HfO2 in Pca21, W on Hf's site, charge -2, spin 1, about C1 symmetry, nucleus: Hf with 7 O at 2.04 to 2.30 Å and 1 W at 2.88 Å, 2.88 Å from the atom with the most spin by HSE06 (remark: this charge is never the stable one; the electron may be partly the host's own) → net spin on the atom (in its Voronoi cell) -0.045 electrons, net s spin on the atom (in its PAW sphere) -0.001 electrons, net p spin on the atom (in its PAW sphere) -0.001 electrons, net d spin on the atom (in its PAW sphere) -0.036 electrons
wurtzite AlN:Si with 6.25% cation-site substitution and 2.08% of cation sites vacant for charge compensation, (0001)-oriented film at +2% epitaxial strain, biaxial, one Al<sub>44</sub>Si<sub>3</sub>N<sub>48</sub> special quasirandom structure, uniform switching through the hexagonal layered (h-BN-type) phase by PBEsol (remark: not checked against measurements) → switching barrier 237.5 meV per formula unit, energy of the reversed state relative to the start, with the dopants left in place -0.3 meV per formula unit, spontaneous polarization (half the charge switched along c) 125.8 μC/cm²
GaN (gallium nitride), interstitial Be atom adjacent to a B substitutional on Ga (Be<sub>i</sub>–B<sub>Ga</sub>), lowest formation energy configuration for each q by HSE06 (remark: not checked against measurements) → relaxation volume (charge +2, Fermi level at the valence band top) -1.8 Å³, relaxation volume (charge +2, Fermi level at the conduction band bottom) 10.4 Å³, slope of the formation energy with tensile biaxial strain in the (001) plane (charge +2, Fermi level at the valence band top) -46 meV/%, slope of the formation energy with tensile strain under uniaxial stress along [100] (charge +2, Fermi level at the valence band top, minimum over orientations) -44 meV/%, slope of the formation energy with tensile strain under uniaxial stress along [100] (charge +2, Fermi level at the valence band top, maximum over orientations) 41 meV/%
amorphous mixed oxide of indium, gallium and zinc in the atomic proportions 2:1:3, H atom (of a hydroxyl; nearest O at 1.001 and 1.61 Å; its O has Zn at 1.99 Å (which has 4 O), Zn at 2.02 Å (4 O), Zn at 2.02 Å (3 O)) at interstitial H (charge -1; as a hydroxyl; nearest metals Zn at 2.1 Å, Zn at 2.3 Å, Zn at 2.4 Å, In at 2.5 Å and In at 2.7 Å) by LAK on r2SCAN geometries (remark: such values missed their lab check, which had only other elements; a learned potential made the glass; the structure isn't a minimum in HSE06; metals trap two of the electrons, and in HSE06 such forms are almost never as stable as charge +1; includes a lasting rearrangement of the glass) → quadrupole coupling C_Q of ²H 0.183 MHz, field-gradient asymmetry η 0.04
Ga<sub>2</sub>O<sub>3</sub> (amorphous), O atom (bonded to 4 Ga; 3.79 Å from the defect) at interstitial H (charge -1; as H on metal; nearest metals Ga at 1.7 Å, Ga at 1.9 Å, Ga at 2.8 Å, Ga at 3.2 Å and Ga at 3.3 Å) by LAK on r2SCAN geometries (remark: such values missed their lab check; a learned potential made the glass; usually not the lowest form at this charge) → quadrupole coupling C_Q of ¹⁷O -2.17 MHz
reaction Ru(CH3)Cp(CO)2* → Ru(CH3)(CO)2* + (Cp)* on Ru(0001) precovered with 6.3 CH3 per nm², A = 1.59 nm² by RPBE//rev-vdW-DF2 (remark: the layer rearranges into a higher form than its reference, and a lower one may exist; the search may have missed a lower arrangement of the layer; a lower path may have been missed; only an estimate, as no saddle converged; the reactant is unbound in this method, so this means little) → activation barrier from the adsorbed reactant 1.87 eV
a-InZnO (In:Zn = 2:1), In atom (bonded to 5 O; 3.22 Å from the defect) at an O vacancy with one H 2.8 Å away (charge -1; as H on metal; the missing O was bonded to 3 In; the metals nearest to the vacant site are In at 1.4 Å, Zn at 2.0 Å, Zn at 2.4 Å, In at 2.5 Å and Zn at 3.2 Å) by r2SCAN (remark: not checked against measurements; a learned potential made the glass; the structure isn't a minimum in HSE06; it may ionize in a larger cell; metals trap two of the electrons, and in HSE06 such forms are almost never as stable as charge +1; without the cell's charged background, about 0.2 eV higher per unit of positive charge; with the core hole its sign may differ) → initial-state In 1s binding-energy shift (relative to its element's mean in the defect-free film) -0.11 eV, initial-state In 1s binding-energy shift (relative to the same atom without the defect) -0.10 eV
gaseous Si(O)HMe, name: hydrido(methyl)oxosilicon by binary-encounter-Bethe (BEB) theory on G0W0 levels//ωB97X-D3(BJ) (remark: not checked against measurements) → electron energy at the peak of the ionization cross section 75 eV